Cl-terminated Si0.5Ge0.5(100)-(2×1) with one Cl per dimer atom, etch step (*Ge)(*Si)(*SiCl)GeCl + HCl(g) → (*Ge)(*Si)GeCl2 + *SiHCl (HCl breaking the Ge-Si dimer bond), at the Ge that starts bonded to Cl at 2.16, Si at 2.41, Si at 2.47 and Ge at 2.44 Å, whose 2.47 Å bond breaks, 1.22 nm² cell by transition-state theory on r2SCAN+rVV10 (remark: this method missed its lab check on barriers; a lower path may exist; one random arrangement of the alloy) -> log10 of the rate of crossing the barrier in s⁻¹ (from the gas at 1 Torr, per free site, 25 °C) -24.0, log10 of the rate of crossing the barrier in s⁻¹ (from the gas at 1 Torr, per free site, 250 °C) -12.4, log10 of the rate of crossing the barrier in s⁻¹ (from the gas at 1 Torr, per free site, 600 °C) -6.1, log10 of the rate constant of crossing the barrier in s⁻¹ (from the adsorbed state, 25 °C) -17.4, log10 of the rate constant of crossing the barrier in s⁻¹ (from the adsorbed state, 250 °C) -4.9
HF attack on a Si(OSiH3)(OH)2-OSiH3 cluster representing SiO2 with Si–O bond rupture in aqueous medium, 1 further explicit water, etchant at 1 mol/L, associative path by LC-ωPBE-D3(BJ)/SMD//B3LYP-D4 (remark: this method missed its lab check; the change with temperature is unreliable) -> log10 of the Eyring rate per bond in s⁻¹ (80 °C, 1 mol/L of etchant) -1.0
gaseous CoI2, name: cobalt diiodide by B2GP-PLYP-D3(BJ)//ωB97X-D3(BJ) (remark: not checked against measurements) -> vertical ionization energy 9.01 eV, adiabatic electron affinity 3.14 eV
RhAl (Pm-3m), free-standing 0.57 nm diameter [110] nanowire, 8 atoms per repeat, as Al4Rh4, 300 K, current along the wire by RPBE on rescaled r2SCAN geometries (remark: not checked against measurements) -> ballistic conductance 3.39 G₀, ballistic conductance per cross-sectional area 1.02 ×10¹⁵ S/m², ratio to the bulk's ballistic conductance per area 2.43, ratio to the bulk's conductivity (at the same constant relaxation time) 2.01
H/Si(001)-(2×1) with unrebonded SB-type steps, reaction Si2H6(g) + H* → SiH3* + SiH4(g) (exchange with a surface group; the molecule's Si atom gives one of its own H atoms to the leaving group, and takes the surface's) at a surface Si atom at a step's edge, surface cell area 4.73 nm² by transition-state theory on ωB97M-V//r2SCAN+rVV10 (remark: not checked against measurements) -> log10 of the rate constant of crossing the barrier in s⁻¹ (from the adsorbed state, 800 °C) 4.0, log10 of the rate constant of crossing the barrier in s⁻¹ (from the adsorbed state, 1000 °C) 5.3
an O vacancy in amorphous In-Ga-Zn oxide (In:Ga:Zn = 1:1:2), Fermi level at the conduction band minimum, against ½O2 by DD-PBE0 (remark: a learned potential made the glass; not checked against measurements) -> standard deviation over sites of the formation energy (charge +2) 0.56 eV
gas-phase dissociative electron attachment e⁻ + SiH2(SiMe3) → SiH(SiMe3)⁻ + H by B2GP-PLYP-D3(BJ)//ωB97X-D3(BJ) (remark: not checked against measurements) -> thermochemical threshold energy at 0 K 1.70 eV
m-zirconium(IV) oxide, Fe substituting for Zr, charge 0, spin 2, about C1 symmetry, nucleus: O with 3 Zr at 2.10 to 2.20 Å and 1 Fe at 2.31 Å, 2.31 Å from the atom with the most spin by HSE (remark: the ground state is unsure) -> net p spin on the atom (in its PAW sphere) 0.044 electrons
2-atom Cu cluster on Ru(0001), with a full layer of H in fcc hollows, before reaction with the surface by r2SCAN+rVV10 (remark: this method missed its lab check; rests on an intact structure that is metastable against reacting with the surface) -> energy of the heaped or upright form less the flat-lying form 1.56 eV
gas-phase reaction SnMe3(NHEt) → SnMe3(NH2) + C2H4 by ωB97M-V//PBE0-D3(BJ) (remark: not checked against measurements) -> reaction enthalpy at 298 K 62.5 kJ/mol, Gibbs energy of reaction at 298 K and 1 bar 15 kJ/mol, Gibbs energy of reaction at 500 K and 1 bar -19 kJ/mol, Gibbs energy of reaction at 700 K and 1 bar -53 kJ/mol
wurtzite-type AlN(0001) capacitor with N-terminated HfN(111) electrodes at zero bias, 8 cation planes thick, rock-salt HfN strained to fit the film, abrupt single-domain model, at the interface that the polarization points toward by r2SCAN+rVV10 (remark: not checked against measurements) -> areal density of contacts from the film's Al to the electrode's N 12.0 per nm², shortest length of contacts from the film's Al to the electrode's N 1.87 Å, mean length of contacts from the film's Al to the electrode's N 1.87 Å, areal density of contacts from the film's Al to the electrode's Hf 36.0 per nm², shortest length of contacts from the film's Al to the electrode's Hf 3.46 Å, mean length of contacts from the film's Al to the electrode's Hf 3.47 Å
clean Si(001)-2×1, strained by +1.5% in its plane, reaction Sb (second layer) + Si (top layer) → Sb (top layer) + Si (second layer) (direct exchange between the top two layers; the two bonded atoms swap places directly, with no adatom or vacancy to help), 2.44 nm² cell by RPBE//r2SCAN+rVV10 (remark: not checked against measurements; a bare dimer is flat rather than buckled in some state; on this stretched face a flat dimer may be lower) -> reaction energy -0.88 eV
a-SiO2 (normal density, bond-switching model), one Kr atom, site of lowest insertion energy in one supercell, nearest atom of the unperturbed glass 2.85 Å from its center, tightest contact Kr–O 3.00 Å by rev-vdW-DF2 on r2SCAN+rVV10 geometries (remark: not checked against measurements; the glass is a bond-switching model) -> solution energy (from the free gas, negative if bound) -0.06 eV
monoclinic hafnium(IV) oxide, pair made of N substituting for O and Si substituting for Hf, lowest-energy configuration for each charge state by DD-r2SCAN (remark: not checked against measurements) -> relaxation volume (charge +2, Fermi level at the valence band top) 0.8 Å³, relaxation volume (charge +2, Fermi level at the conduction band bottom) 3.3 Å³
zincite (zinc monoxide), As substituting for Zn, charge +2, spin 1/2, about C3v symmetry, nucleus: Zn with 4 O at 1.94 to 2.16 Å, 3.35 Å from the atom with the most spin, mean of 3 alike by HSE (remark: this charge is never the stable one; the isotropic part lacks core polarization) -> isotropic ⁶⁷Zn hyperfine coupling a 2.12 MHz, axial ⁶⁷Zn hyperfine coupling b (A∥ = a + 2b) 0.25 MHz
Rh(CH2CHCCH2)Cp adsorbed on Rh(211) by rev-vdW-DF2 -> net Bader charge on the adsorbate -0.36 e, work function change on adsorption (one adsorbate per 1.78 nm²) -0.69 eV, highest harmonic wavenumber of the adsorbate 3116 cm-1
amorphous TiO2 surface with an OH density of 4.1 nm⁻², tetrakis(dimethylamido)hafnium adsorbed on a full inhibitor layer of bis(dimethylamino)dimethylsilane (bound by SiMe2(NMe2)2 + H* → SiC4H12N* + C2H7N; 2.0 per nm²), less one molecule per cell,, 1.46 nm² surface unit cell by transition-state theory on r2SCAN+rVV10 (remark: not checked against measurements; one patch of a glass that a learned potential made; with estimated vibrations) -> Arrhenius activation energy of molecular desorption (250 °C) 1.96 eV, log10 of the prefactor of molecular desorption in s⁻¹ (250 °C) 23.0, log10 of the rate constant of molecular desorption in s⁻¹ (150 °C) -0.3, log10 of the rate constant of molecular desorption in s⁻¹ (250 °C) 4.1, log10 of the rate constant of molecular desorption in s⁻¹ (350 °C) 7.2
zinc-blende GaAs (F-43m), P on Ga's site, charge +1, spin 1/2, about C3v symmetry, nucleus: As with 1 P at 2.42 Å and 3 Ga at 2.50 Å, 3.96 Å from the atom with the most spin by HSE -> quadrupole coupling eQVzz/h of ⁷⁵As 154 MHz, field-gradient asymmetry η 0.00, net spin on the atom (in its Voronoi cell) 0.087 electrons, net s spin on the atom (in its PAW sphere) 0.003 electrons, net p spin on the atom (in its PAW sphere) 0.040 electrons
AlH3(N(CH3)3) surface species on Al-terminated RuAl(100) by detailed balance with unit sticking on r2SCAN+rVV10//rev-vdW-DF2 (remark: the same calculation in rev-vdW-DF2 missed its lab check on binding energies) -> log10 of the desorption rate constant in s⁻¹ (200 °C) -5.8, log10 of the desorption rate constant in s⁻¹ (300 °C) -1.6, log10 of the desorption rate constant in s⁻¹ (400 °C) 1.3
bare AlN(10-10), Si atom (bonded to 3 C and Cl) of intact adsorbed SiMe3Cl, coverage 1.08 per nm² by PBEsol ΔSCF on r2SCAN+rVV10 geometries (remark: not checked against measurements; at best metastable, as a reacted form is lower) -> core-level Si 2p3/2 binding-energy shift (relative to Si bonded to 3 C and Cl in gaseous SiMe3Cl) -0.14 eV
the gas-phase abstraction ZrF4 + CH3 → ZrF3 + CH3F by CCSD(T)//ωB97X-D3(BJ) (remark: the same calculation in ωB97M-V missed its lab check on transition metals' reaction enthalpies) -> reaction enthalpy at 298 K 197.5 kJ/mol
hexagonal ScOsGe (P-62m, hexagonal), DFT-r2SCAN optimised crystal structure by PBEsol + Boltzmann transport with a constant relaxation time (remark: the same calculation in r2SCAN missed its lab check on Hall coefficients for a constant mean free path; a component's sign depends on the scattering that is assumed; may not be converged; so anisotropic that a polycrystal's value can lie far from the mean; numerically unsure, as it hardly conducts in one direction) -> ordinary weak-field Hall coefficient at 295 K (negative if electron-like) (field along a) 8.66 ×10⁻¹⁰ m³/C, ordinary weak-field Hall coefficient at 295 K (negative if electron-like) (field along c) 46.8 ×10⁻¹⁰ m³/C, ordinary weak-field Hall coefficient at 295 K (negative if electron-like) (averaged over directions) 21.4 ×10⁻¹⁰ m³/C
V_O near the Al2O3/Al0.25Ga0.75N(0001) interface, interface 1, Al0.25Ga0.75N (0001) (Ga face)/amorphous Al2O3, d = 2.7 Å into the Al2O3, site bonded to 4 Al atoms by HISS (remark: one site in one model; includes a wider rearrangement of the stack; not converged with the cell's size; a lower structure may be missing; the same calculation in HSE06 missed its lab check) -> effective correlation energy U (charge +1) -1.89 eV
a C dangling bond (backed by three Si) near the interface of SiO2 on the polar faces of 4H-SiC (model 4), 0.8 Å into the 4H-SiC from interface 2, the C face, (000-1), of 4H-SiC against SiO2, total charge 0, reaction: C• + H2 → C-H + H by RPBE (remark: one path at one site in one model; the products have a lower arrangement; the same calculation in HSE06 missed its lab check) -> reverse barrier 0.05 eV, reaction energy (final less initial state) 0.04 eV